{"compound": "Al(CH₃)₂Cl* ⟶ Al(CH₃)Cl* + CH₃* on Al/Sc-terminated Al₃Sc(111) with an acetylacetonate areal density of 2.5 per nm²", "system": "2.03 nm² cell, acac: acetylacetonate", "method": "harmonic transition-state theory on optB88-vdW//rev-vdW-DF2", "remark": "the same calculation in rev-vdW-DF2 missed its lab check on clean surfaces' barriers; the barrier may be too high, as the path starts above the reactants' lowest state; may be too fast, as any rise to the separated fragments isn't counted", "lg(k_fwd/s⁻¹) at 200 °C": 0.1, "lg(k_fwd/s⁻¹) at 300 °C": 2.3, "lg(k_fwd/s⁻¹) at 400 °C": 3.8, "common logarithm of the reaction probability per surface collision from the gas phase at 300 °C, layer blocking not included": -3.2}
{"compound": "reaction ScSi(s) + SiH3N(CH3)2(g) → ScN(s) + 2 SiC(s) + 9/2 H2(g)", "method": "RPBE//rev-vdW-DF2", "remark": "not checked against measurements", "reaction energy (electronic) [eV]": -1.28, "thermodynamic driving force as ΔG of reaction at 200 °C, each gas at 1 bar [eV]": -3.58, "thermodynamic driving force as ΔG of reaction at 300 °C, each gas at 1 bar [eV]": -3.90, "thermodynamic driving force as ΔG of reaction at 400 °C, each gas at 1 bar [eV]": -4.24}
{"compound": "CO₂* → CO* + O* step on RuAl(100) with Al termination and 11.2 CO per nm² preadsorbed", "system": "cell cross-section 1.07 nm^2", "method": "r²SCAN+rVV10//rev-vdW-DF2", "remark": "not checked against measurements; an adsorbed state may be short-lived; the layer rearranges into a higher form than its reference, and a lower one may exist", "Δ_rE for separately adsorbed species [eV]": 0.70}
{"compound": "hydroxylated monoclinic HfO2(-111), with 2.3 terminal OH, 2.3 bridging OH and 2.3 H2O per nm²", "system": "S atom (bonded to H and C, and to Hf of the surface) of intact adsorbed EtSH, coverage 0.76 per nm²", "method": "HSE06 ΔSCF on r²SCAN+rVV10 geometries", "remark": "not checked against measurements", "S 2p3/2 XPS chemical shift with respect to gaseous ethanethiol (S bonded to H and C) [eV]": -0.42}
{"compound": "reaction Ir(EtCp)(cod)* → Ir(cyclo[C(CHCH3)CHCHCHCH])(cod)* + H* on Ir(211) precovered with 1.1 (EtCp) per nm²", "system": "1.82 nm² cell, cod: 1,5-cyclooctadiene", "method": "RPBE//rev-vdW-DF2", "remark": "the layer rearranges into a higher form than its reference, and a lower one may exist; the search may have missed a lower arrangement of the layer; any barrier to entering the layer is left out", "transition-state energy referenced to the vapour-phase reactant [eV]": 1.18}
{"compound": "AlAs", "space_group": "F-43m", "system": "under a constant hydrostatic pressure of 8 GPa, in tension along [100], other stresses relaxed, stress and strain counted from the hydrostatic state", "method": "HSE06 on r²SCAN geometries", "remark": "not checked against measurements; a rough estimate, from a coarse k-mesh; in r2SCAN an instability sets in before the peak", "ideal tensile strength (ITS) estimate at the critical strain from r2SCAN [GPa]": 32.1}
{"compound": "reaction W((CH3)3CN)2(N(CH3)2)2(g) + 6 (CH3)3CNH2(g) → W(s) + 12 CH3CH2CH3(g) + 5 N2(g)", "method": "rev-vdW-DF2", "remark": "this method missed its lab check, putting depositions too far uphill", "reaction energy (electronic) [eV]": -1.26, "thermodynamic driving force as ΔG of reaction at 200 °C, each gas at 1 bar [eV]": -9.45, "thermodynamic driving force as ΔG of reaction at 300 °C, each gas at 1 bar [eV]": -10.98, "thermodynamic driving force as ΔG of reaction at 400 °C, each gas at 1 bar [eV]": -12.49}
{"compound": "beta-gallium oxide", "system": "Be atom occupying a Ga lattice site (Be_Ga), Ga site, CN = 4 (O), d_avg = 1.84 Å, M = 2 μB (q = +1), 1 μB (q = 0)", "method": "HSE06", "remark": "the same atoms are lower as another defect", "(0/1+) level relative to the valence band maximum [eV]": 0.56, "(0/1+) level's depth below the conduction band minimum [eV]": 3.64}
{"compound": "Ge dangling bond backed by Si_2Ge, with added F, in the interface region of SiO₂ on a strain-relaxed Si₀.₅Ge₀.₅(001) substrate", "system": "at a depth of 1.4 Å in the Si₀.₅Ge₀.₅ from interface 1", "method": "HSE06", "remark": "one site in one model", "total spin magnetic moment (q = 0) [μ_B]": 0.00, "F–Ge bond length, the shortest bond of the F atom, in charge state 0 [angstrom]": 1.758, "IAO-based partial atomic charge on F at total charge 0 [e]": -0.53}
{"compound": "an O vacancy near the interface of SiO2 on Si(110)", "system": "2.4 Å into the amorphous SiO2 from interface 1, at a site bonded to 2 Si", "method": "HSE06", "remark": "one site in one model", "total spin magnetic moment (q = 0) [μ_B]": 0.00, "shortest Si···Si separation across the vacancy, charge state 0 [angstrom]": 2.43}
{"compound": "orthorhombic calcium monosilicide (CaSi)", "space_group": "Cmcm, no. 63", "system": "C–vacancy complex (Cᵢ–V_Ca), in a hole beside the vacant site", "method": "PBEsol", "remark": "not checked against measurements", "formation energy relative to that of another arrangement of the same pair [eV]": -0.18, "relative formation energy of C (most stable site = 0) under extreme Ca-rich conditions, at which a native defect forms at no energy cost [eV]": 4.40, "relative formation energy of C (most stable site = 0) under extreme Si-rich conditions, at which a native defect forms at no energy cost [eV]": 0.58, "E_f − E_f,min for C sites at mid-range chemical potentials [eV]": 1.86}
{"compound": "hydrogen-terminated Si(001)-2×1 surface", "system": "reaction Si(SiH3)4(g) + H* → Si(SiH3)3* + SiH4(g) (exchange with a surface group; the two bonds swap partners) at a surface Si atom, slab area 2.36 nm² per cell", "method": "transition-state theory on r²SCAN+rVV10", "remark": "not checked against measurements", "base-10 logarithm of the forward reaction rate constant (s⁻¹) from the adsorbed complex at 400 °C": -7.4, "base-10 logarithm of the forward reaction rate constant (s⁻¹) from the adsorbed complex at 600 °C": -2.9, "base-10 logarithm of the forward reaction rate constant (s⁻¹) from the adsorbed complex at 800 °C": -0.1, "base-10 logarithm of the forward reaction rate constant (s⁻¹) from the adsorbed complex at 1000 °C": 1.9}
{"compound": "diamond-cubic Ge", "space_group": "Fd-3m", "system": "As on Ge's site next to Sb on Ge's site, in its lowest form at each charge", "method": "HSE06", "remark": "the pair may not be bound", "relaxation volume for q = +2, E_F at the VBM [Å3]": 16.0, "relaxation volume at charge +2, Fermi level at the bottom of the conduction band [Å3]": 32.2, "slope of defect formation energy vs. (001) biaxial tensile strain, charge state +2, Fermi level at VBM [meV/%]": -94, "rate of change of the formation energy with uniaxial-stress tensile strain along [110], q = +2, Fermi energy at the valence band edge, lowest value over orientations [meV/%]": -47, "upper limit over orientations of the formation energy vs. tensile strain slope, uniaxial stress along [110], charge +2, Fermi energy at the valence band edge [meV/%]": -45}
{"compound": "ordered Hf₀.₅Zr₀.₅O₂", "space_group": "Pc, no. 7", "system": "Ta atom occupying a Hf lattice site (Ta_Hf), ferroelectric orthorhombic phase with alternating (001) planes of Hf and Zr, q = -2, S = 1/2, near-C1 symmetry", "method": "HSE06", "remark": "this charge is never the stable one", "net spin magnetization summed over all Hf sites [electrons]": 0.09, "net spin magnetization summed over all O sites [electrons]": 0.25, "net spin magnetization summed over all Ta sites [electrons]": 0.62, "net spin magnetization summed over all Zr sites [electrons]": 0.04}
{"compound": "hexagonal zirconium diboride (ZrB₂)", "space_group": "P6/mmm, no. 191", "system": "AlB₂-type, uniaxial tension along [21̄1̄0], other stress components relaxed", "method": "r2SCAN", "deformation energy ΔE at 1% strain in tension [meV/atom]": 1.7, "deformation energy ΔE at 2.5% strain in tension [meV/atom]": 10.3, "deformation energy ΔE at 5% strain in tension [meV/atom]": 39.1, "deformation energy ΔE at 7.5% strain in tension [meV/atom]": 83.6, "deformation energy ΔE at 10% strain in tension [meV/atom]": 140.9}
{"compound": "β-Si₃N₄(0001) with a mixed termination of 6.0 NH and 6.0 Cl per nm²", "system": "etch step (*N)2(*NH)SiCl + H2O(g) → (*N)(*NH)SiCl(OH) + *NH (H2O breaking the Si-N back bond (to *N)), supercell cross-section 1.50 nm²", "method": "r²SCAN+rVV10", "Δμ_z per cell (surface with adsorbed products − initial surface, z pointing out of the surface) [e Å]": 0.07}